We ran PET-OMAD-S (machine-learned potential) on monoclinic HfTa4C5 in C2/m, no. 12 and found that its lowest q = 0 optical phonon frequency ν_opt (minus sign if imaginary) is 93.54 cm-1.
When trigonal In4N3Sb in P3m1, no. 156 (at 2 GPa) is calculated with LAK, the electronic density of states near the Fermi level (within about 0.2 eV) is 0.197 states/eV per atom.
When rhombohedral ThCo3 in R-3m, no. 166 is calculated with PET-OMat-S (machine-learned potential), the volume is 14.8 Å³/atom.
When monoclinic SnSi2O6 in C2, no. 5 (+1% uniaxial strain along [100]) is calculated with DFT-LDA, the strain energy is 0.170 meV atom⁻¹ and the uniaxial stress σ (positive in tension) is 0.338 GPa.
When SnGe2Te3 in I4/mmm is calculated with DFT (PBE), the lattice parameter a is 4.357 Å, the cell length c is 18.43 Å, the ρ is 6.139 g/cm3 and the average nearest-neighbor distance is 2.992 Å.
We ran HSE06 hybrid DFT on ilmenite-type MgSnO3 in R-3 and found that its calculated direct band gap is 4.888 eV.
We ran DFT (PBE) on rhombohedral ordered Ge0.75Si0.25 in R3m, no. 160 (remark: without LO-TO splitting) and found that its top zone-centre optical mode is 383 cm-1.
When a sheet of BiSb5Se3Te6 (-0.75% uniaxial strain along a shortest lattice vector) is calculated with DFT (PBEsol), the conduction band minimum below the vacuum level is 4.37 eV.